Q: What does HSE06 give for a neutral Y interstitial in Y2CuSe (P21/m) (32-atom cell, from the pure elements) (remark: doubtful: it includes the strain energy of another functional's geometry)?
A: The defect formation energy is 3.94 eV.

Q: What does PBEsol give for a neutral missing Cd atom (v_Cd) (site 2 of 3) in Cd₃Ga₂GeO₈ (Cm, no. 8) (28-atom cell, from the pure elements)?
A: The defect formation energy is 4.01 eV.

Q: What does rSCAN give for a neutral missing Ac atom (v_Ac) in AcAsAuH (P3m1, no. 156) (32-atom cell, from the pure elements) (remark: doubtful: it includes the strain energy of another functional's geometry)?
A: The defect formation energy is 5.63 eV.

Q: What does r2SCAN+D3(BJ)-ATM give for a neutral missing O atom (v_O) (site 1 of 7) in Na₂O₁₃Ti₆ (C2/m, no. 12) (42-atom cell, from the pure elements)?
A: The defect formation energy is 6.14 eV.

Task: estimate the r2SCAN result for a neutral missing Si atom (v_Si) (next to 2 Ge, 3 Ti and 4 Zr) in GeSiTiZr (Pm, no. 6) (32-atom cell, from the pure elements).
Answer: defect formation energy 2.27 eV

Task: estimate the GAM result for a neutral missing Pt atom (v_Pt) in BrCl₅PtTl₂ (I4mm, no. 107) (36-atom cell, from the pure elements) (remark: doubtful: it includes the strain energy of another functional's geometry).
Answer: defect formation energy 3.19 eV

Task: estimate the r2SCAN result for neutral antisite Ni on the Ti sublattice (Ni_Ti) in GaNi₂Ti (P4/mmm, no. 123) (32-atom cell, from the pure elements).
Answer: defect formation energy 0.63 eV

Q: What does r2SCAN give for a neutral missing Sc atom (v_Sc) in AlMnS₄Sc (Imma, no. 74) (28-atom cell, from the pure elements)?
A: The defect formation energy is 7.34 eV.

Task: estimate the vdW-DF2 result for neutral antisite Ir on the Ge sublattice (Ir_Ge) (site 1 of 2) in Ge₄Ir₄LaSr (P4/mmm, no. 123) (30-atom cell, from the pure elements) (remark: doubtful: it includes the strain energy of another functional's geometry).
Answer: defect formation energy 0.14 eV

Task: estimate the r2SCAN result for a neutral H interstitial in YCoSb2 (P4/nmm) (32-atom cell, from the pure elements) (remark: doubtful).
Answer: defect formation energy 0.31 eV

Q: What does r2SCAN give for a neutral Y vacancy in YPd7 (Fm-3m) (32-atom cell, Pd-rich) (remark: doubtful)?
A: The defect formation energy is 0.88 eV.

Q: What does vdW-DF-C09 give for a neutral missing In atom (v_In) (next to 1 Ga, 1 Se and 2 Te) in GaIn₃Se₂Te₂ (Pm, no. 6) (32-atom cell, from the pure elements) (remark: doubtful: it includes the strain energy of another functional's geometry)?
A: The defect formation energy is 1.92 eV.

Q: What does optPBE-vdW give for neutral antisite Ga on the Ag sublattice (Ga_Ag) in Ag₂Al₆Ga₃ (R3̄m, no. 166) (44-atom cell, from the pure elements) (remark: doubtful: it includes the strain energy of another functional's geometry)?
A: The defect formation energy is 0.28 eV.

Q: What does PBEsol give for neutral antisite Ga on the Ni sublattice (Ga_Ni) (next to 6 Ga, 1 Ge and 6 Ni) in Ga₃GeNi₄ (R3, no. 146) (32-atom cell, from the pure elements)?
A: The defect formation energy is 2.04 eV.

Q: What does optB88-vdW give for a neutral interstitial Cu atom (Cuᵢ) in As₄Ba₃P₂Sr₃ (P6̄2m, no. 189) (36-atom cell, from the pure elements) (remark: doubtful: it includes the strain energy of another functional's geometry)?
A: The defect formation energy is 1.57 eV.

Task: estimate the r2SCAN result for a neutral missing Co atom (v_Co) in BCo₆Sc₂ (Fm3̄m, no. 225) (36-atom cell, from the pure elements) (remark: doubtful).
Answer: defect formation energy -1.25 eV

Task: estimate the r2SCAN+SOC result for a neutral missing Y atom (v_Y) (site 2 of 4) in BiC₄Y₈ (C2/m, no. 12) (26-atom cell, from the pure elements) (remark: doubtful: it includes the strain energy of another functional's geometry).
Answer: defect formation energy 2.67 eV

Q: What does MACE-MPA-0 (machine-learned potential) give for neutral antisite Zr on the Y sublattice (Zr_Y) in Y₂Zn₃Zr (P3̄m1, no. 164) (36-atom cell, from the pure elements)?
A: The defect formation energy is 0.24 eV.

Task: estimate the PBEsol result for a neutral Pt-on-Hf antisite in HfPt2Ag (P4/mmm) (32-atom cell, from the pure elements).
Answer: defect formation energy 2.92 eV

Q: What does PET-MAD-S 1.6 (machine-learned potential) give for a neutral Sb interstitial (Sbᵢ) in Ga₅InSb₆ (R3, no. 146) (24-atom cell, from the pure elements)?
A: The defect formation energy is 2.89 eV.

Task: estimate the PBEsol result for a neutral missing Pt atom (v_Pt) (next to 8 Pt and 4 Y) in GaPt₆Y (P4/mmm, no. 123) (32-atom cell, from the pure elements).
Answer: defect formation energy 1.65 eV

Q: What does vdW-DF-cx give for a neutral Fe vacancy (site 1 of 2) in ZnFePO5 (P-1) (32-atom cell, from the pure elements) (remark: doubtful: it includes the strain energy of another functional's geometry)?
A: The defect formation energy is 2.99 eV.

Task: estimate the HSE06 result for a neutral missing Cs atom (v_Cs) (site 1 of 2) in Cs₂S₂Se (Cmc2₁, no. 36) (40-atom cell, from the pure elements) (remark: doubtful: it includes the strain energy of another functional's geometry).
Answer: defect formation energy 2.86 eV

Q: What does PBEsol give for a neutral interstitial O atom (Oᵢ) in ordered Mg₀.₄Zn₀.₆S (I4̄m2, no. 119) (50-atom cell, from the pure elements)?
A: The defect formation energy is -0.74 eV.

Task: estimate the LDA result for neutral antisite Te on the I sublattice (Te_I) in Br₄I₂Rb₂Te (I4/m, no. 87) (36-atom cell, from the pure elements) (remark: doubtful: it includes the strain energy of another functional's geometry).
Answer: defect formation energy 2.31 eV

Task: estimate the LDA result for a neutral missing Al atom (v_Al) (2-fold site) in Al₅Rh (I4/mcm, no. 140) (48-atom cell, Al-rich) (remark: doubtful: it includes the strain energy of another functional's geometry).
Answer: defect formation energy 1.80 eV

Q: What does GAM give for a neutral missing Si atom (v_Si) (site 1 of 3) in La₂Ni₃RhSi₄ (P4̄m2, no. 115) (30-atom cell, from the pure elements) (remark: doubtful: it includes the strain energy of another functional's geometry)?
A: The defect formation energy is 2.92 eV.

Q: What does PBEsol give for neutral antisite Ti on the Co sublattice (Ti_Co) (site 2 of 2) in Al₅Co₄Ti (P4/mmm, no. 123) (40-atom cell, from the pure elements)?
A: The defect formation energy is 2.01 eV.

Q: What does PBEsol give for neutral antisite Ga on the Fe sublattice (Ga_Fe) in CCrFe₂Ga (P4/mmm, no. 123) (30-atom cell, from the pure elements)?
A: The defect formation energy is 1.72 eV.

Q: What does PET-OMAD-S (machine-learned potential) give for a neutral missing La atom (v_La) (site 4 of 5) in Al₃La₁₂Mg (P4/mmm, no. 123) (32-atom cell, from the pure elements)?
A: The defect formation energy is 1.12 eV.

Task: estimate the rev-vdW-DF2 result for a neutral Sc interstitial (Scᵢ) in HfMg₂Sc₃ (P4/mmm, no. 123) (24-atom cell, from the pure elements) (remark: doubtful: it includes the strain energy of another functional's geometry).
Answer: defect formation energy 2.82 eV

Q: What does optPBE-vdW give for a neutral Hf interstitial (Hfᵢ) in HfIn₂Se₃ (P2₁/m, no. 11) (48-atom cell, from the pure elements) (remark: doubtful: it includes the strain energy of another functional's geometry)?
A: The defect formation energy is 1.60 eV.